When an O vacancy with added 2 H (charge +4; 2.5 Å into the β-Ga2O3 from the interface; nearest its centre are O at 1.6 Å, Ga at 1.8 Å and O at 1.9 Å) in a stack of β-Ga2O3(-201) capped with amorphous Al2O3 is calculated with PBEsol on HSE06 geometries (remark: atoms' shifts narrowly missed their lab check; one small model of the interface; the glass has partly ordered; includes a wider rearrangement of the stack; atoms move off their sites; the passivant doesn't stay bonded at the defect), the defect-induced initial-state O 1s core-level shift for one atom 1.6 Å from the defect center is 1.51 eV, the defect-induced initial-state Ga 2p core-level shift for one atom 1.8 Å from the defect center is 1.08 eV, the defect-induced initial-state O 1s core-level shift for one atom 1.9 Å from the defect center is 1.39 eV, the defect-induced initial-state O 1s core-level shift for one atom 2.1 Å from the defect center is 1.17 eV, the defect-induced initial-state O 1s core-level shift for one atom 2.5 Å from the defect center is 0.92 eV and the defect-induced initial-state O 1s core-level shift for one atom 2.8 Å from the defect center is 1.32 eV.

When an I atom (bonded to Ti, and to 3 Mo of the surface; one of 2 alike) of intact adsorbed TiI4 on adsorbate-free Mo (110) facet (adsorbate coverage of 0.89 per nm²) is calculated with RPBE ΔSCF on r²SCAN+rVV10 geometries (remark: not checked against measurements; partly dissociated, with a bond stretched by over 18%; at best metastable, as a reacted form is lower), the core-level I 3d5/2 binding-energy shift (relative to I bonded to Ti in gaseous titanium tetraiodide, after adding the adsorbate-free surface's work function) is -1.21 eV.

We ran DD-r²SCAN on an O dopant on a C site paired with antisite Si on the C sublattice (OC–SiC) in 4H-carborundum (ground-state configuration in each charge state) (remark: not checked against measurements) and found that its lowest of the three principal elastic dipole components, charge +2, Fermi level pinned to the VBM (positive = lattice dilation) is 11.6 eV, its second-largest principal value of the elastic dipole tensor Pij at q = +2 with the Fermi level at the valence band edge (positive sign for expansion) is 23.0 eV and its maximum principal elastic dipole, charge +2, EF − E_VBM = 0 (positive for expansion) is 31.7 eV.

We ran DD-RSH-CAM on a Nb dopant on an Al site (NbAl) in CuAu-ordered AlAs2Ga [No. 115] (atomically ordered alloy) (remark: a charge may not be stable) and found that its highest stable defect charge state is 2 e.

We ran r2SCAN on a Ga atom (bonded to 5 O and 1 H; to 4 O without the defect; 1.97 Å from the defect) at an O vacancy with one H 2.1 Å away (charge -1; as H on metal; the missing O was bonded to 3 Ga; the metals nearest to the vacant site are Ga at 1.7 Å, In at 1.7 Å, Ga at 2.7 Å, Ga at 3.3 Å and Ga at 3.4 Å) in amorphous indium gallium oxide with an atomic In:Ga ratio of 1:1 (remark: not checked against measurements; a learned potential made the glass; metals trap two of the electrons, and in HSE06 such forms are almost never as stable as charge +1; includes a lasting rearrangement of the glass; without the cell's charged background, about 0.2 eV higher per unit of positive charge; with the core hole its sign may differ) and found that its initial-state chemical shift of the Ga 1s binding energy from its mean in the defect-free film is 0.29 eV and its Ga 1s binding energy shift in the initial-state approximation, relative to the same atom without the defect is 0.22 eV.

We ran r²SCAN+rVV10 on the reaction Ti(NMe2)4 → Ti(NMe2)3* + NMe2* (dissociative adsorption) on Pt(111) surface, no adsorbates or surface termination groups (1.07 nm² surface cell) (remark: its electronic state is in doubt; other bonds change too; the saddle covers only a later part of the step) and found that its transition-state Bader charge of the reacting Pt atom is 0.18 e, its transition-state Bader charge of the reacting Ti atom is 1.94 e and its transition-state Bader charge of the reacting N atom is -0.98 e.

When a surface P atom (bonded to H and 3 In; 0.3 Å below the adsorbate-free surface's top heavy atom) beside the adsorbed product of the step N2H4 → NHNH2* + H* (N2H4 dissociates at a bond to H) on bare InP(110) (coverage 0.68 per nm²) is calculated with r²SCAN ΔSCF on r²SCAN+rVV10 geometries (remark: its lab check passed, but had no case like this; the product may have lower forms), the BE(P 2p3/2) relative to E_vac of the surface prior to adsorption (single-line experimental calibration) is 134.17 eV, the XPS chemical shift of P 2p3/2 from the substrate component is 0.85 eV, the P 2p3/2 XPS shift due to initial-state effects, measured from the substrate's own peak is 0.46 eV and the final-state term of ΔEB(P 2p3/2) relative to the substrate peak is 0.39 eV.

When the reaction Si2Cl6* → 2 SiCl3* on Mo/Si-terminated tetragonal MoSi2(110) is calculated with r²SCAN+rVV10//rev-vdW-DF2 (remark: the same calculation in rev-vdW-DF2 missed its lab check; the barrier may be too low, as DFT didn't follow the whole path; it probably has a faster way to split), the activation energy from the adsorbed reactant is 0.37 eV and the transition-state energy referenced to the vapour-phase reactant is -1.60 eV.

We ran r²SCAN+rVV10 on the reaction Si-C + HBr → Si-Br + H-C of one molecule with one Si-C bond in amorphous Si-O-C network in which 9% of the atoms are C and none are H (model stoichiometry Si42C10O64) (at one 1.88 Å Si–C bond selected for a low transition-state energy, attacked Si coordinated by 2 O and 2 C, leaving C by 4 Si at 87°, 109° and 139° to that bond) (remark: the glass is a bond-switching model) and found that its zero-point energy correction to the pre-reaction complex energy (relative to the free gas and the empty glass) is 0.04 eV and its zero-point contribution to the energy of reaction (referenced to the isolated molecule and pristine glass) is 0.16 eV.

When an O atom (bonded to C; O-C 1.14 Å) of intact adsorbed Mo(CO)6 on bare C54-TiSi2(001) (coverage 0.64 per nm²) is calculated with r²SCAN ΔSCF on r²SCAN+rVV10 geometries (remark: its lab check passed, but had no case like this; the thin slab distorts; the surface is metastable, as it has a lower form; at best metastable, as a reacted form is lower), the O 1s binding energy (referenced to the Fermi level, calibrated to one measured line) is 532.89 eV.

When Hf0.5Zr0.5O2:Sr (Pca2₁, 3.12% cation-site substitution, 1.56% of O sites vacant for charge balance) (coherent with the (111) plane of the polar phase at 0% biaxial strain, in its own most stable orientation, one SQS supercell (Zr16Hf15SrO63)) is calculated with r²SCAN+rVV10, the cell volume per cation is 33.76 Å³ and the mean in-plane stress (tensile positive) is 0.0 GPa.

We ran r²SCAN on HSE06 geometries on a Sc dopant on a Hf site paired with a Sn dopant on a Hf site (ScHf–SnHf) in monoclinic hafnium(IV) oxide [No. 14] (charge 0, spin 1/2, about C1 symmetry, nucleus: Hf with 7 O at 2.04 to 2.23 Å, 2.23 Å from the atom with the most spin) (remark: the isotropic part lacks core polarization) and found that its isotropic component of the ¹⁷⁷Hf hyperfine tensor is -14.0 MHz and its axial part (A∥ − A_iso)/2 of the ¹⁷⁷Hf hyperfine tensor is -0.59 MHz.

We ran RPBE on Al impurity at the bcc W Σ5 (310)[001] symmetric tilt GB (number of solute atoms per unit GB area = 1.26 nm⁻²) (remark: the same calculation in r2SCAN missed its lab check) and found that its impurity segregation energy at its preferred segregation site, relative to its preferred site in bulk tungsten (negative if bound) is -0.36 eV.

When the reaction Si-H + HBr → Si-Br + H2 of one molecule with one Si-H bond in Si-rich a-SiN:H with 13 at.% H (Si52N56H16 model) (at one 1.5 Å bond picked for a low transition state and for a low product, with the attacked Si bonded to 1 H, 2 N and 1 Si, and the leaving H to 1 Si, in the product) is calculated with r²SCAN+rVV10 (remark: the glass is a bond-switching model), the Si–Br distance (attacked atom to the molecule's Br) is 2.31 Å.

We ran r2SCAN on a Be dopant on a B site paired with a Si dopant on a B site (BeB–SiB) in cubic boron monoarsenide [No. 216] (charge state 0) (remark: such values missed their lab check; one k-point can split like atoms by about 0.3 eV) and found that its initial-state chemical shift of the arsenic 3d binding energy for one atom 1.4 Å from the centre of the defect, referenced to the perfect lattice is -0.38 eV, its As 3d core-electron binding energy shift ΔCEBE referenced to defect-free bulk (initial-state model, mean of 2 atoms at a distance of 2.7 Å from the defect centre) is -0.69 eV, its As 3d core-electron binding energy shift ΔCEBE referenced to defect-free bulk (initial-state model, mean of 2 atoms at a distance of 2.8 Å from the defect centre) is 0.28 eV, its initial-state chemical shift of the arsenic 3d binding energy for one atom 3.6 Å from the centre of the defect, referenced to the perfect lattice is -0.75 eV and its initial-state chemical shift of the arsenic 3d binding energy for one atom 3.8 Å from the centre of the defect, referenced to the perfect lattice is 0.28 eV.

We ran r²SCAN+rVV10 on a slab model of the antipolar orthorhombic Pbca ZrO2 (001) surface (free-standing, 6 cation layers) (orientation indexed to a 10.1 × 5.3 × 5.1 Å cell, clean slab, 1 substitutional Ti at Zr sites in each 53 Å² lateral cell, dopants in the middle of the slab) (remark: not checked against measurements) and found that its mean change on doping in the bond vectors of cation layer 1, counted from the surface, mean of both faces is 0.01 Å, its mean change on doping in the bond vectors of cation layer 2, counted from the surface, mean of both faces is 0.03 Å and its mean change on doping in the bond vectors of cation layer 3, counted from the surface, mean of both faces is 0.04 Å.